Crystal; Symmetry; Case; Method; Mean bond length d_B–As from the defect B to its 3 nearest As atoms (64-atom host supercell, 1×1×1 k-mesh) [Å]
zincblende gallium arsenide; F-43m; (v_As–B_Ga) defect complex, +3 charge state, C_3v configuration; PBEsol at r²SCAN's lattice; 2.051